DFT results

KNiV3O9 (P-6c2) / DFT-PBEsol / magnetic moment per atom 0.00 μ_B/atom
ScW2Mo (P3m1) / DFT-r2SCAN / magnetic moment per atom 0.00 μ_B/atom
Ag3TaS4 (P-43m) / DFT-HSE06 / magnetic moment per atom 0.00 μ_B/atom
YN (P63/mmc) / r²SCANh / magnetic moment per atom 0.00 μ_B/atom
KMgAlH6 (P-31c) / r²SCANh / magnetic moment per atom 0.00 μ_B/atom
Sc3Co3Al2Te (P4/nmm) / DFT-PBEsol / magnetic moment per atom 0.00 μ_B/atom
Pr7CoNi28Ru6 (P-6) / DFT-r2SCAN (remark: 4f moments left out; the magnetic order is undecided) / magnetic moment per atom 0.44 μ_B/atom
NaLi2Ti4Nb4Ga9 (P4/nmm) / r²SCAN+rVV10 / magnetic moment per atom 0.00 μ_B/atom
AlPaBr8 (P1) / DFT-r2SCAN / magnetic moment per atom 0.00 μ_B/atom
TiMoCoSi2 (Imm2) / DFT-r2SCAN (remark: the magnetic order is undecided) / magnetic moment per atom 0.00 μ_B/atom
KPdSe (P21/c) / DFT-r2SCAN / magnetic moment per atom 0.00 μ_B/atom
TaWPt (P4/nmm) / revTPSS / magnetic moment per atom 0.00 μ_B/atom
CsIr(SO4)2 (P-1) / DFT-HSE06 / magnetic moment per atom 0.00 μ_B/atom
Ag2MnTeO6 (P6322) / r²SCAN+U+rVV10 / magnetic moment per atom 0.00 μ_B/atom
YCu2ScTe2Se2 (P3m1) / DFT-HSE06 / magnetic moment per atom 0.00 μ_B/atom
WN2 (P-6m2) / DFT-r2SCAN / magnetic moment per atom 0.00 μ_B/atom
LiZr2TaC2S2 (P63mc) / DFT-r2SCAN / magnetic moment per atom 0.00 μ_B/atom
Ti3Te7 (Pmmn) / r²SCAN+D4 / magnetic moment per atom 0.00 μ_B/atom
V6Cd3C4 (P-31m) / DFT-r2SCAN / magnetic moment per atom 0.00 μ_B/atom
ordered Cd0.5Zn0.5Se0.5S0.5 (Pmc21) / r²SCAN+rVV10 / magnetic moment per atom 0.00 μ_B/atom
Sc(TeO3)(OH) (P21/m) / vdW-DF-cx / magnetic moment per atom 0.00 μ_B/atom
Li2B6C15N3 (P-62m) / DFT-r2SCAN / magnetic moment per atom 0.00 μ_B/atom
LuMn23Co24 (I4/mmm) / DFT-r2SCAN / magnetic moment per atom 1.96 μ_B/atom
Ba26YO26N (P-3m1) / r²SCAN0 / magnetic moment per atom 0.00 μ_B/atom
Ta3Ga2C2 (R-3m) / DFT-r2SCAN / magnetic moment per atom 0.00 μ_B/atom
Hf2Zr2TiC3N2 (P-6m2) / DFT-r2SCAN / magnetic moment per atom 0.00 μ_B/atom
Ag3Ga3Te2O12 (Ia-3d) / DFT-r2SCAN / magnetic moment per atom 0.00 μ_B/atom
NiAu7In (Cm) / DFT-r2SCAN / magnetic moment per atom 0.00 μ_B/atom
CoMn2O6 (P-31m) / r²SCAN+U+rVV10 / magnetic moment per atom 0.78 μ_B/atom
TiMoGa6 (Cmcm) / DFT-r2SCAN / magnetic moment per atom 0.00 μ_B/atom
Si2O3Cl2 (I213) / r²SCAN+rVV10 / magnetic moment per atom 0.00 μ_B/atom
HfNbC (P3m1) / DFT-r2SCAN (remark: the magnetic order is undecided) / magnetic moment per atom 0.19 μ_B/atom